Crystal	Symmetry	Case	Method	Remark	Result
orthorhombic Cs₂F₅Ho	#62	(101) facet	band alignment in G0W0 (on r²SCAN's bands)	4f levels left out	ionisation energy by G0W0 9.31 eV; electron affinity by G0W0 -1.34 eV
CdAsO<sub>2</sub>Cl	P2<sub>1</sub>/m	(10-1) surface plane	band alignment in G0W0 (on r²SCAN's bands)	about 1.4 eV more on a face of like energy; the crystal distorts in a learned potential	ionisation energy by G0W0 6.85 eV; electron affinity by G0W0 at the most stable face 2.31 eV
wurtzite lithium chloride	-	(10-10) surface plane, atoms: as cut	band alignment in G0W0 (on r²SCAN's bands)	-	ionisation energy by G0W0 9.35 eV; electron affinity by G0W0 -0.07 eV
Pr<sub>3</sub>TaO<sub>4</sub>I<sub>6</sub>	P6<sub>3</sub>/m	(10-10) surface plane	band alignment in G0W0 (on r²SCAN's bands)	4f levels left out	ionisation energy by G0W0 7.54 eV; electron affinity by G0W0 at the most stable face 3.92 eV